First-principles data

AsCu$_2$SbTe$_2$ [Pmn2$_1$]
functional: r2SCAN meta-GGA
crystal density: 6.04 g/cm3
ΔE vs. competing phases: -3 meV atom⁻¹
cohesive energy: 3.03 eV per atom
D(E$_F$): 0.12 per eV per atom